Simulation summary

With Boltzmann transport at a constant relaxation time (r²SCAN's bands fitted to HSE06's, without spin-orbit coupling), we obtain for KBaSb (space group F4̄3m) (temperature: 900, bands: hse06, doping: 19) a CRTA Seebeck coefficient α at n_h = 10¹⁹ cm⁻³ and T = 900 K of 653 μV/K, a conductivity mass of holes (p = 10¹⁹ cm⁻³, T = 900 K) of 3.38 mₑ, a p-type complexity factor N_v*K* at 900 K and p = 10¹⁹ cm⁻³ of 2.0, a power factor S²σ at optimal hole doping at 900 K for a relaxation time of 10 fs of 53.1 μW/(cm K²), a best-axis power factor S²σ at optimal hole doping at 900 K for a relaxation time of 10 fs of 53.1 μW/(cm K²) and a p-type PF_best/PF_worst at 900 K and the optimal doping for the best axis of 1.0.
With Boltzmann transport at a constant relaxation time (r²SCAN's bands fitted to HSE06's, with spin-orbit coupling), we obtain for TlGaTeS (space group Fmmm) (temperature: 900, bands: hse06, doping: 19) a CRTA Seebeck coefficient α at n_h = 10¹⁹ cm⁻³ and T = 900 K of 388 μV/K, a conductivity mass of holes (p = 10¹⁹ cm⁻³, T = 900 K) of 0.53 mₑ, a p-type complexity factor N_v*K* at 900 K and p = 10¹⁹ cm⁻³ of 2.6, a power factor S²σ at optimal hole doping at 900 K for a relaxation time of 10 fs of 34.1 μW/(cm K²), a best-axis power factor S²σ at optimal hole doping at 900 K for a relaxation time of 10 fs of 80.7 μW/(cm K²) and a p-type PF_best/PF_worst at 900 K and the optimal doping for the best axis of 8.7.
With Boltzmann transport at a constant relaxation time (r²SCAN's bands fitted to HSE06's, with spin-orbit coupling), we obtain for Sr7Sn2Bi2 (space group R-3m) (temperature: 900, bands: hse06, doping: 19) a CRTA Seebeck coefficient α at n_h = 10¹⁹ cm⁻³ and T = 900 K of 497 μV/K, a conductivity mass of holes (p = 10¹⁹ cm⁻³, T = 900 K) of 5.25 mₑ, a p-type complexity factor N_v*K* at 900 K and p = 10¹⁹ cm⁻³ of 0.4, a power factor S²σ at optimal hole doping at 900 K for a relaxation time of 10 fs of 12.8 μW/(cm K²), a best-axis power factor S²σ at optimal hole doping at 900 K for a relaxation time of 10 fs of 16.4 μW/(cm K²) and a p-type PF_best/PF_worst at 900 K and the optimal doping for the best axis of 3.0.
Calculations on AgCuB₂Se₄ (space group I4̄) (temperature: 900, bands: hse06, doping: 19) with Boltzmann transport at a constant relaxation time (r²SCAN's bands fitted to HSE06's, with spin-orbit coupling) yield a CRTA Seebeck coefficient α at n_h = 10¹⁹ cm⁻³ and T = 900 K of 569 μV/K, a conductivity mass of holes (p = 10¹⁹ cm⁻³, T = 900 K) of 1.07 mₑ, a p-type complexity factor N_v*K* at 900 K and p = 10¹⁹ cm⁻³ of 4.2, a power factor S²σ at optimal hole doping at 900 K for a relaxation time of 10 fs of 84.6 μW/(cm K²), a best-axis power factor S²σ at optimal hole doping at 900 K for a relaxation time of 10 fs of 101.3 μW/(cm K²) and a p-type PF_best/PF_worst at 900 K and the optimal doping for the best axis of 2.0.
With Boltzmann transport at a constant relaxation time (r²SCAN's bands fitted to HSE06's, with spin-orbit coupling), we obtain for Mg₃BiSb₅ (space group I2₁2₁2₁) (temperature: 900, bands: hse06, doping: 19) a CRTA Seebeck coefficient α at n_h = 10¹⁹ cm⁻³ and T = 900 K of 491 μV/K, a conductivity mass of holes (p = 10¹⁹ cm⁻³, T = 900 K) of 0.82 mₑ, a p-type complexity factor N_v*K* at 900 K and p = 10¹⁹ cm⁻³ of 2.5, a power factor S²σ at optimal hole doping at 900 K for a relaxation time of 10 fs of 39.7 μW/(cm K²), a best-axis power factor S²σ at optimal hole doping at 900 K for a relaxation time of 10 fs of 48.9 μW/(cm K²) and a p-type PF_best/PF_worst at 900 K and the optimal doping for the best axis of 1.8.
Calculations on PbSn₃Se₄ (space group P2₁/m) (temperature: 900, bands: hse06, doping: 19) with Boltzmann transport at a constant relaxation time (r²SCAN's bands fitted to HSE06's, with spin-orbit coupling) yield a CRTA Seebeck coefficient α at n_h = 10¹⁹ cm⁻³ and T = 900 K of 443 μV/K, a conductivity mass of holes (p = 10¹⁹ cm⁻³, T = 900 K) of 0.58 mₑ, a p-type complexity factor N_v*K* at 900 K and p = 10¹⁹ cm⁻³ of 2.4, a power factor S²σ at optimal hole doping at 900 K for a relaxation time of 10 fs of 34.6 μW/(cm K²), a best-axis power factor S²σ at optimal hole doping at 900 K for a relaxation time of 10 fs of 60.4 μW/(cm K²) and a p-type PF_best/PF_worst at 900 K and the optimal doping for the best axis of 5.0.